Simulation summary

We ran PBE+D3(BJ) on Sb substituting for Se in Ga2SeS (P-6m2) (1 in 8) and found that its energy of substitution is 2.14 eV.